DFT results

A (0 1 0)-oriented surface of TiWHf2O8 (No. 71) (10.0 Å thick film) was studied in HSE06, where its magnetic moment per atom equals 0.17 Bohr magnetons per atom.
Within HSE06, VO2 (No. 87) is found to have a magnetic moment per atom of 0.33 Bohr magnetons per atom.
Within PBEsol, Co3PtAl4 (Im-3m) is found to have a magnetic moment per atom of 0.16 Bohr magnetons per atom.
Within OFR2, a freestanding sheet of Ga2CrS4 (No. 164) (1-layer-thick film) is found to have a magnetic moment per atom of 0.52 Bohr magnetons per atom.
Within PBEsol, a (1 0 0)-oriented surface of Ga3CuGd (No. 107) (4.1 Å thick film) is found to have a magnetic moment per atom of 1.41 Bohr magnetons per atom.
Within PBEsol, Mg2MnGaN4 (Pmn21) is found to have a magnetic moment per atom of 0.25 Bohr magnetons per atom.
RhCoMo6 (No. 200) was studied in PBEsol, where its magnetic moment per atom equals 0.19 Bohr magnetons per atom.
Within HSE06, a (100) surface slab of CuSrO2 (t ≈ 9 Å, outermost Cu atoms replaced with Ni) is found to have a magnetic moment per atom of 0.08 Bohr magnetons per atom.
Within HSE06+D3(BJ), a freestanding sheet of orthorhombic CuGeO3 (2 ML) (remark: not the ground state) is found to have a magnetic moment per atom of 0.20 Bohr magnetons per atom.
Within r²SCAN, a (0001)-oriented surface of Cu2Ni3Co (No. 164) (18.2 Å thick film) is found to have a magnetic moment per atom of 0.63 Bohr magnetons per atom.
Cu2AgRu (No. 156) was studied in LDA (remark: doubtful), where its magnetic moment per atom equals 0.00 Bohr magnetons per atom.
PdNiPt2Fe8 (No. 12) was studied in PBEsol, where its magnetic moment per atom equals 1.87 Bohr magnetons per atom.